DFT results

rev-vdW-DF2 gives Ta(N(CH3)2)3 on Si-terminated TaSi2(10-12) a minimum bond length from adsorbed-species tantalum to surface silicon of 2.54 Å, a shortest Ta_ads–Ta_surf distance of 3.22 Å, a minimum bond length from adsorbed-species nitrogen to surface silicon of 1.83 Å, a longest Ta-N bond length in the adsorbate of 2.54 Å and a longest C-N bond length in the adsorbate of 1.48 Å.
rev-vdW-DF2 predicts that gaseous GaC5Cl2H11O2, the monomer of Ga2(mmp)2Cl4 (from the crystal with space group P21/c, 2 formula units per primitive cell) has a permanent dipole moment of 5.93 D and a lowest harmonic wavenumber of 44 1/cm.
transition-state theory with Eckart tunneling on ωB97M-V//ωB97X-D3(BJ) predicts that the gas-phase silylation MoCp(CO)2(NO) + SiH4 → Mo(SiH3)(CO)2(NO) + CpH (remark: not checked against measurements) has a log₁₀ reaction probability per collision (100 °C, high-pressure limit) of -37.4, a log₁₀ reaction probability per collision (200 °C, high-pressure limit) of -30.4, a log₁₀ reaction probability per collision (300 °C, high-pressure limit) of -25.8 and a log₁₀ reaction probability per collision (400 °C, high-pressure limit) of -22.5.
PBEsol gives the band of the antisymmetric C-H stretch of CH3 bonded to O (2 modes per cell) at the reacting site after the step O-H* + Hf(MeCp)2Me(OMe) → O-Hf(MeCp)2(OMe)* + CH4 on α-cristobalite SiO2(101) with 4.9 single silanols per nm² (1.6 nm² cell) (remark: not checked against measurements; the product may have lower forms) an out-of-plane IR intensity per cell of 4.7 km/mol.
harmonic transition-state theory on r²SCAN+rVV10//rev-vdW-DF2 predicts that the reaction Al(C2H5)2(EtCp)* → Al(C2H5)(EtCp)* + C2H5* on Al-terminated RuAl(100) (remark: the same calculation in rev-vdW-DF2 missed its lab check on barriers) has a log₁₀ of the forward rate constant k_f (s⁻¹) at 200 °C of 4.1, a log₁₀ of the forward rate constant k_f (s⁻¹) at 300 °C of 5.8, a log₁₀ of the forward rate constant k_f (s⁻¹) at 400 °C of 7.0, a log10 of the reverse reaction rate per site in s⁻¹ at unit coverages and 300 °C of 5.8 and a log10 of the fraction of gas-phase collisions with the surface that lead to reaction at 300 °C of -0.1.
r²SCAN with HSE06 band edges predicts that a nickel atom occupying a titanium lattice site in tausonite (strontium titanate) (remark: this method missed its lab check on levels) has a zero-phonon line for electron capture in charge state 0 of 1.84 eV, a relaxation energy for electron capture in charge state 0 of 0.93 eV, an average phonon energy ⟨ħω⟩ for electron trapping at a defect of charge 0 of 79 meV, a lower bound on the electron–phonon coupling strength (Huang–Rhys S) for electron capture at defect charge 0 of 11.8, a classical electron capture barrier ΔE_b (initial charge 0) of 0.22 eV and an emission FWHM at 300 K for electron capture in charge state 0 of 0.67 eV.
optB88-vdW//r²SCAN+rVV10 predicts that the reaction O-H* + HfCp2Cl2 → O-Hf(C5H5)Cl2* + CpH (HfCp2Cl2 = dichlorobis(cyclopentadienyl)hafnium) at a full inhibitor layer of aniline (bound by aniline + OH* → C6H6N* + H2O; 4.2 per nm²), less one molecule per cell, on amorphous HfO2 with 6.7 OH per nm² (1.19 nm² cell) (remark: not checked against measurements; from a constrained structure, not a true saddle; one patch of a glass that a learned potential made) has an apparent activation energy relative to the separated reactants of 1.26 eV, a transition-state energy relative to the adsorbed state of 2.37 eV and a change in transition-state energy due to the inhibitor (inhibited − uninhibited, most favorable site on each) of 1.99 eV.
ωB97X-D3(BJ) gives gaseous NiFCl (name: chlorofluoronickel) a Ni–F separation of 1.726 Å, a Ni–Cl separation of 2.054 Å and a Cl-Ni-F bond angle of 180 deg.
ωB97X-D3(BJ) gives gaseous IrOI (name: iodooxoiridium) (remark: a ground state's spin is unsure) a ZPVE of 0.086 eV.
ωB97M-V//ωB97X-D3(BJ) gives gas-phase ligand exchange between AlH(CH3)2 and BCl3 to form AlH(CH3)Cl and BCl2CH3 (remark: not checked against measurements) a molar reaction enthalpy Δ_rH at T = 298 K of -109.6 kJ mol⁻¹, a Gibbs free energy change for the reaction at 100 °C and 1 bar of -113.1 kJ mol⁻¹, a Gibbs free energy change for the reaction at 200 °C and 1 bar of -113.9 kJ mol⁻¹, a Gibbs free energy change for the reaction at 300 °C and 1 bar of -114.6 kJ mol⁻¹ and a Gibbs free energy change for the reaction at 400 °C and 1 bar of -115.3 kJ mol⁻¹.
ωB97M-V//ωB97X-D3(BJ) gives gaseous Hf(OMe)3(SMe) (name: (methanethiolato)trimethoxohafnium) an E(cation, optimized) − E(cation, neutral geometry) of -0.47 eV.
HSE06 predicts that substitutional N on the O site in amorphous In-Ga-O (In:Ga = 1:2) (at an O site originally bonded to Ga at 1.79 Å, Ga at 1.83 Å, Fermi level at the conduction band minimum, against ½N2 and ½O2) (remark: a learned potential made the glass; not checked against measurements, and a related check on crystals missed; one site in one model) has a formation energy in charge state +1 of 5.40 eV and a formation energy in charge state -1 of 3.60 eV.
HSE06 ΔSCF on r²SCAN+rVV10 geometries gives an F atom (in F4H2MoN; bonded to Mo) of the adsorbed product of the step N-MoF5* + NH3 → N-MoF4(NH2)* + HF (earlier: MoF6 binds at N-H and loses F as HF) on (0001) face of beta-Si3N4 bearing 6.0 NH2 and 6.0 NH species per square nanometre (coverage = 0.67/nm2) (remark: not checked against measurements; the product may have lower forms; less sure, as electrons probably drifted into a level that the hole pulls down) a F 1s binding energy shift relative to F bonded to Mo in gas-phase MoF6 of -6.32 eV.
RPBE gives Cl_Ni at the Σ7 (321)[-111] STGB in CsCl-type NiAl (solute concentration per unit boundary area: 1.09 nm⁻²) (remark: not checked against measurements) a segregation energy at the most favorable site relative to the corresponding bulk NiAl site, negative if segregating of -1.27 eV.
r²SCAN+rVV10 gives wurtzite AlN with 8.33% Zn and 8.33% Si on the cation sublattice (film orientation (0001), -1% biaxial strain, Al40Zn4Si4N48 simulation cell, one quasi-random structure) an average AIM (Bader) charge of Al of 2.50 e, an average AIM (Bader) charge of Zn of 1.10 e, an average AIM (Bader) charge of Si of 3.15 e and an average AIM (Bader) charge of N of -2.44 e.
r²SCAN+rVV10 predicts that an unsupported orthorhombic TiO2(001) film (α-PbO2 type, Pbcn, 6 cation layers) (hkl relative to a 4.5 Å × 5.5 Å × 4.9 Å cell, unpassivated) (remark: not checked against measurements) has a ⟨M–O⟩ bond length of 2-coordinated surface O atoms of 1.84 Å, a Bader partial charge averaged over surface oxygen atoms bridging 2 cations of -1.09 e, a ⟨M–O⟩ bond length of 3-coordinated surface O atoms of 2.02 Å and a Bader partial charge averaged over surface oxygen atoms bridging 3 cations of -1.22 e.